| compound | symmetry | case | theory | result |
|---|---|---|---|---|
| Mn2RuZnN | P4/mmm, No. 123 | - | r2SCAN+rVV10 | electronic density of states near the Fermi level (within about 0.4 eV) 0.548 states/eV per atom; maximum site-projected spin moment 3.174 μ_B |
| Ba2AuAg3Sn4 | C222, No. 21 | K_Ba, 1 in every 6 substituted | DFT (PBEsol) | electronic density of states near the Fermi level (within about 0.4 eV) 0.465 states/eV per atom |